Crystal & Symmetry & System & Theory & Remark & Result \\
\hline
third transition state in the aqueous cleavage of the Si-O bond of Si(OH)2F-OSi(OH)3 (a cluster model of SiO2) by HF with acetic acid & - & 3 further explicit waters, etchant at 1 mol/L, its parts already together, associative path; at this point: Si-O breaks & B3LYP-D4/C-PCM & - & length of the Si–O bond to the leaving group 2.196 Å; unsigned wavenumber of the imaginary mode 101 cm⁻¹ \\
rutile SnO$_2$ & P4$_2$/mnm & substitutional tantalum impurity at the tin site, charge +1, no free-carrier scattering, 1e20 defects/cm³, 300 K, relaxation-time approximation & r²SCAN + T-matrix and Boltzmann transport & this method missed its lab check on dopants that give free carriers; the defect's scattering is probably a little low & cut-off frequency below which phonon modes account for 50% of the lattice heat conduction 2.8 THz; phonon mean free path Λ corresponding to a normalized cumulative thermal conductivity of 50% 68 nm \\
Li adatom on free-standing 1L 1H-MoSe$_2$ with one top-face Se atom exchanged for O & - & where it lands from above & r²SCAN+rVV10 & - & atoms-in-molecules (AIM) charge on Li 0.92 e; r$_{min}$(Li–O) 1.83 Å; r$_{min}$(Li–Se) 2.68 Å; r$_{min}$(Li–Mo) 2.83 Å \\
product complex of the gas-phase oxygen transfer Rh(acac) + N2O → RhO(acac) + N2 & - & triplet; acac: acetylacetonate & ωB97X-D3(BJ) & - & r_Rh–N (extra reactant–reactant bond) 2.04 Å; Mayer bond order of the additional Rh–N bond between the two reactants 0.44; Hirshfeld partial charge summed over the first reactant's atoms 0.20 e; α minus β electron population on the first reactant's atoms 1.03 \\
amorphous mixed oxide of indium, gallium and zinc in the atomic proportions 2:2:1 & - & O atom (of a hydroxyl; neighbours Ga at 1.82 Å (which has 4 O), In at 2.13 Å (6 O); H at 1.010 Å; 1.01 Å from the defect) at interstitial H (charge +1; as a hydroxyl; nearest metals Ga at 2.3 Å, Ga at 2.3 Å, Zn at 2.4 Å, Zn at 2.5 Å and In at 2.6 Å) & DFT (r2SCAN) & such values missed their lab check; a learned potential made the glass; includes a lasting rearrangement of the glass & oxygen-17 quadrupolar coupling C_Q 5.19 MHz; EFG tensor asymmetry 0.41 \\
clean Rh(111) surface & - & C atom (bonded to 3 H and C; C-C 1.50 Å) of intact adsorbed acetylacetone (enol), coverage 1.01 per nm² & r²SCAN on r²SCAN+rVV10 geometries & - & ground-state Bader charge of C 0.00 e; Bader charge on core-ionised C, counting the hole's positive charge -1.14 e; ΔN$_{Bader}$ of the adsorbate (core-hole state minus ground state, overestimates charge transfer) 0.56 \\
H/Si(001)-(2×1), H-covered everywhere but the reaction site & - & reaction SiH4(g) → SiH3* + H* (dissociative adsorption) at the two atoms of one dimer (bare Si and bare Si), 2.36 nm² cell & r²SCAN+rVV10 & not checked against measurements & precursor-state adsorption energy before reaction (negative = bound) -0.30 eV; E$_{rxn}$ (product vs. separated reactants) -2.36 eV \\
amorphous mixed oxide of indium, gallium and zinc in the atomic proportions 5:1:6 & - & In atom (bonded to 5 O; 3.82 Å from the defect) at an O vacancy holding one H (charge -1; as H on metal; the missing O was bonded to 2 In and 2 Zn; nearest metals Zn at 1.8 Å, In at 2.0 Å, Zn at 2.3 Å, In at 2.7 Å and In at 3.7 Å) & DFT (r2SCAN) & such values missed their lab check, which had only other elements; a learned potential made the glass; it may ionize in a larger cell; metals trap two of the electrons, and in HSE06 such forms are almost never as stable as charge +1 & nuclear quadrupole interaction constant C_Q(¹¹⁵In) 208 MHz; EFG tensor asymmetry 0.46 \\
amorphous Ga-Zn oxide (Ga:Zn = 1:1) & - & Zn atom (neighbours O at 1.86, 1.96 and 2.02 Å; nearest metal Zn at 2.99 Å; 2.1 Å from the defect) at an O vacancy (charge +1; the missing O was bonded to 1 Ga and 3 Zn; nearest metals Zn at 1.9 Å, Zn at 1.9 Å, Ga at 2.0 Å, Zn at 2.1 Å and Zn at 3.7 Å) & LAK on r²SCAN geometries & not checked against measurements; a learned potential made the glass; the isotropic part lacks core polarization; this form is never the stable one in HSE06 & isotropic HFCC of ⁶⁷Zn 30.5 MHz; ⁶⁷Zn hyperfine coupling A$_{xx}$ (smallest-magnitude principal value) 24.9 MHz; ⁶⁷Zn hyperfine tensor eigenvalue of second-largest magnitude 27.0 MHz; largest-magnitude principal value of the ⁶⁷Zn hyperfine tensor 39.5 MHz \\
N1 V8 & P4$_2$/mnm & r2SCAN structure & LAK + Boltzmann transport with a constant mean free path & not checked against measurements & orbital contribution to the transverse MR ratio (3-axis avg., B·λ = 100 T·nm) 3.9 %; orbital contribution to the transverse MR ratio (3-axis avg., B·λ = 1000 T·nm) 72 %; orbital LMR at B × MFP = 100 T nm (mean of three axes) 1.6 %; orbital LMR at B × MFP = 1000 T nm (mean of three axes) 25 % \\
gaseous triplet CuHCl2 & - & - & ωB97X-D3(BJ) & a species has a lower, rearranged form; a species is a high-lying triplet, not what would really form & dipole moment 1.50 D \\
gaseous MoCl2Br2 & - & name: dibromodichloromolybdenum & ωB97M-V//ωB97X-D3(BJ) & - & Mo 4d AO contribution to the ionized MO (vertical ionization) 58 %; Br 4p AO contribution to the ionized MO (vertical ionization) 21 %; Cl 3p AO contribution to the ionized MO (vertical ionization) 18 %; √⟨r²⟩ of the orbital emptied upon vertical ionization 1.8 Å \\
bilayer PtSe$_2$ (antiparallel, AbC AcB stacking) & - & under a vertical pressure of 2 GPa, sites lettered from the bottom, anions in capitals & r²SCAN+rVV10 & not checked against measurements & valence-band maximum (VBM) energy referenced to the upper vacuum level, at a fraction 0.21 of the path from Γ to K -5.217 eV; layer-resolved VBM weight (layer 1, numbered bottom to top) 53 %; layer-resolved VBM weight (layer 2, numbered bottom to top) 47 %; conduction-band minimum E$_{CBM}$ at fractional position 0.50 along Γ→M, with the vacuum level above set to zero -4.541 eV; CBM weight on layer 1 from the bottom 46 %; CBM weight on layer 2 from the bottom 54 % \\
alpha-Al$_2$O$_3$ & R$\bar{3}$c & substitutional cerium impurity at the aluminum site, charge +1, no free-carrier scattering, 1e20 defects/cm³, averaged over directions & r²SCAN + T-matrix and Boltzmann transport & this method missed its lab check on dopants that give free carriers; the defect's scattering is probably a little low; may not be converged in the phonon mesh & lattice thermal conductivity at 300 K with defect scattering from force-constant changes only 30.5 W/m·K \\
the gas-phase reaction Zn(hfac)2 + H2O → Zn(OH)(hfac) + Hhfac & - & hfac: hexafluoroacetylacetonato & PBE0-D3(BJ) & not checked against measurements & ΔH(298 K) of reaction 107.2 kJ/mol; ΔrS(298 K, 1 bar) 62 J/(mol K) \\
gas-phase reaction SnH3Cl → SnH3 + Cl & - & - & CCSD(T)//PBE0-D3(BJ) & - & bond dissociation enthalpy (BDE) at 298 K 381.6 kJ/mol \\
amorphous gallium zinc oxide (Ga:Zn = 2:1 in atomic ratio) with interstitial oxygen & - & at a site where it rests at charge 0 as a peroxide ion, with O bonded to Ga at 1.89 Å, Zn at 2.22 Å, and O bonded to Ga at 1.86 Å, Zn at 2.05 Å & HSE06 (relaxed in HSE06) & a learned potential made the glass; not checked against measurements, and a related check on crystals missed; the RPA puts such levels lower in energy; one site in one model & (0/2-) CTL below the CBM 1.68 eV \\
single gas-phase pair of neutral Zr and Xe atoms & - & lowest electronic state found, positive if the Xe end is positive & scalar-relativistic r²SCAN & - & dipole moment at a separation of 0.8 Å 2.11 D; dipole moment at a separation of 0.9 Å 3.08 D; dipole moment at a separation of 1 Å 2.77 D; dipole moment at a separation of 1.1 Å 2.39 D; dipole moment at a separation of 1.2 Å 1.68 D; dipole moment at a separation of 1.3 Å 1.08 D \\
clean Ru(0001) surface & - & reaction Hf(NEtMe)4 → Hf(NEtMe)3* + NEtMe* (Hf(NEtMe)4 = tetrakis(ethylmethylamido)hafnium), 1.01 nm² cell & rev-vdW-DF2//r²SCAN+rVV10 & not checked against measurements & reaction energy before product desorption, relative to the separated reactants -2.42 eV \\
otherwise bare GaN(11$\bar{2}$0) & - & reaction NH2* → NH* + H* (decomposition of an adsorbed fragment; the group's H moves to a surface N atom that is three or more bonds from its site, and its N atom bonds to a surface Ga atom that is two bonds from its site) at two bonded surface atoms (Ga-NH2 and N-H), 1.14 nm² cell & RPBE//r²SCAN+rVV10 & not checked against measurements & energy of reaction 1.62 eV; ΔE$_{rxn}$, product at the best site found 1.34 eV \\
β-ZrF$_4$(100) with one extra ZrF$_4$ unit & - & ligand transfer F* + Al(CH3)3 → CH3* + AlF(CH3)2, which hands CH3 to the added Zr atom (originally bonded to 6 F), 1.54 nm² cell & HSE06-D3(BJ)//r²SCAN+rVV10 & r2SCAN+rVV10 missed its lab check on barriers; a lower path may exist & activation barrier relative to the adsorbed state 0.60 eV; energy of the TS referenced to the separated reactants -0.67 eV; reverse barrier from the adsorbed products 0.91 eV \\
amorphous In2O3 & - & In atom (with a share of the trapped electrons; neighbours O at 2.10, 2.17, 2.25, 2.28 and 2.37 Å; nearest metal In at 2.94 Å; 5.31 Å from the defect) at interstitial H (charge -1; as a hydroxyl; nearest metals In at 2.5 Å, In at 2.5 Å, In at 2.6 Å, In at 2.8 Å and In at 2.8 Å) & DFT (r2SCAN) & such values missed their lab check, which had only other elements; a learned potential made the glass; it may ionize in a larger cell; metals trap two of the electrons, and in HSE06 such forms are almost never as stable as charge +1; includes a lasting rearrangement of the glass & nuclear quadrupole interaction constant C_Q(¹¹⁵In) 217 MHz; EFG tensor asymmetry 0.56 \\
P21/c phase of HfO$_2$ & - & clamped to the polar phase's (001) plane at -1% biaxial strain, in its own lowest orientation & r²SCAN+rVV10 & - & Bader charge of Hf (average) 2.72 e; Bader charge of O (average) -1.36 e \\
the gas-phase ion-pair formation e⁻ + Al(NMe2) → Al⁺ + NMe2⁻ + e⁻ & - & - & CCSD(T)//ωB97X-D3(BJ) & not checked against measurements & thermochemical threshold at 0 K 9.26 eV \\
Cu3Ti-type Cu$_3$Sn & - & (110) top surface, current along [001], single crystal with fully diffuse surfaces, with the a axis shorter than b & r²SCAN + a Boltzmann size-effect model & not checked against measurements; its bulk resistivity comes from a calculation that missed its lab check & thin-film resistivity at 295 K and 5 nm thickness 16.9 uOhm cm; thin-film resistivity at 295 K and 10 nm thickness 12.1 uOhm cm; thin-film resistivity at 295 K and 20 nm thickness 9.48 uOhm cm \\
HCHO on clean anatase TiO$_2$(101) & - & coverage 0.86 per nm², intact & HSE06-D3//r²SCAN+rVV10 & - & adsorption energy, defined as E(adsorbate/surface) − E(surface) − E(free adsorbate) -1.12 eV \\
Si3N4 on the polar faces of GaN & - & Si atom (bonded to 2 N at 1.80 to 1.98 Å and 1 Si at 2.34 Å; 1.4 Å from the defect's centre; 4.2 Å into the amorphous Si3N4 from the interface at the Ga face (0001) of GaN) at an N vacancy (charge -1; 5.1 Å into the amorphous Si3N4 from the interface at the Ga face (0001) of GaN) in a stack & HSE06 ΔSCF & atoms' shifts narrowly missed their lab check; one small model of the interface; includes a wider rearrangement of the stack; the frozen core made Si's shifts 12% too large in test molecules; not converged with the cell's size & E$_B$(Si 2p, with defect) − E$_B$(Si 2p, same atom without defect) -3.01 eV \\
the aqueous cleavage of the Si-O bond of SiF3-OSi(OH)3 (a cluster model of SiO2) by HF2⁻ with NH4⁺ & - & 3 further explicit waters, etchant at 1 mol/L, its parts already together, associative path & ωB97M-V/C-PCM//B3LYP-D4 & this method missed its lab check; the change with temperature is unreliable & lg(k/s⁻¹) per bond from Eyring theory at 80 °C and c(preassociated etchant) = 1 mol/L 8.7 \\
the gas-phase ion-pair formation e⁻ + IrHCl3 → IrHCl2⁺ + Cl⁻ + e⁻ & - & - & r²SCAN-D4//ωB97X-D3(BJ) & not checked against measurements & thermochemical threshold at 0 K 8.44 eV \\
amorphous mixed oxide of indium, gallium and zinc in the atomic proportions 2:1:2 & - & O atom (bonded to 2 In and 1 Zn; to 2 In and 2 Zn without the defect; 3.66 Å from the defect) at interstitial H (charge +1; as a hydroxyl; nearest metals In at 2.5 Å, Zn at 2.7 Å, In at 2.8 Å, Ga at 2.9 Å and In at 3.1 Å) & HSE06 on r²SCAN geometries & such values missed their lab check; a learned potential made the glass & oxygen-17 quadrupolar coupling C_Q 5.07 MHz \\
AlHI* → AlI* + H* on the (110) surface of CoAl & - & - & non-spin-polarized r²SCAN+rVV10//rev-vdW-DF2 in VASP & the same calculation in rev-vdW-DF2 missed its lab check; these minima needn't be the lowest & intrinsic forward barrier from the minimum immediately before the transition state 0.023 eV; reverse E$_a$ from the product-side minimum next to the TS 0.156 eV \\
gas-phase reaction Pb(OEt)4 → PbH(OEt)3 + MeCHO & - & - & PBE0-D3(BJ) & not checked against measurements & Δ‡H at 298 K (one step) 166.6 kJ/mol; ΔS^‡ for one step at 298 K, 1 bar -13 J/(mol K) \\